DFT results

Crystal  Symmetry  Case  Theory  Computed bandgap energy [eV]
orthorhombic Pt3Se  No. 63  under 12 GPa pressure  v2-sregTM  0.00
orthorhombic Mg3InTe4  No. 65  -  HSE06  0.00
CdZn4Se3Te2  Cm  +1.6% biaxial strain in the (001) plane  B3PW91  1.89
monoclinic Ca2Sn4Se3S3  No. 10  -  HSE06  0.78